With rev-vdW-DF2, we obtain for Ru(CH2CHCH2)(cod) adsorbed on Ru(0001) (cod: 1,5-cyclooctadiene) a shortest bond from adsorbate Ru to surface Ru of 2.51 Å, a shortest bond from adsorbate C to surface Ru of 2.14 Å, a shortest bond from adsorbate H to surface Ru of 2.01 Å, a longest C-C bond length within the adsorbate of 1.54 Å, a longest Ru-C bond length within the adsorbate of 2.50 Å and a Ru-H bond length within the adsorbate of 1.89 Å.